Computed values

A neutral missing Pt atom (V_Pt) in Pt₃Pd₅ [R-3m] (32-atom simulation cell) was studied in HSE06, where its DOS near E_F (about ±0.4 eV) equals 1.147 states/eV per atom. Ta2WVS8 [Imm2] was studied in OFR2, where its DOS near E_F (about ±0.4 eV) equals 0.537 states/eV per atom. A (10-10) slab of Au₅Ag (thickness ≈ 9 Å, indexed as {11-20} in the underlying hexagonal cell) was studied in PBEsol, where its DOS near E_F (about ±0.2 eV) equals 0.286 states/eV per atom. A N-for-O substitution (N_O) (site 2 of 3) in CsTaP₂O₈ [C2/m] (on 1 of 24 sublattice sites) was studied in HSE06 (remark: doubtful: it includes the strain energy of another functional's geometry), where its ΔE_sub equals 5.50 eV. Within PBEsol, a (010) slab of Li₂ZrO₃ [Cmmm] (d_slab = 19.0 Å) is found to have a surface energy of 0.59 J/m². Within HSE06, a (110) slab of Ti₄CuGa₅ [P4/m] (d_slab = 13.1 Å) (remark: doubtful: it includes the strain energy of another functional's geometry) is found to have a surface energy of 2.19 J/m². Within vdW-DF-cx, a Cl-for-O substitution (Cl_O) (next to 1 Co, 1 Cu and 2 Ni) in CuCoNiO₄ [Imma] (on 1 of 16 sublattice sites) (remark: doubtful: it includes the strain energy of another functional's geometry) is found to have a ΔE_sub of 2.11 eV. Within SevenNet-0 (machine-learned potential), a neutral missing Ti atom (V_Ti) (site 2 of 2) in Ti₃CrN₄ [R-3m] (32-atom host supercell, chemical potentials taken from the elemental phases) is found to have a formation energy E_f of 3.49 eV.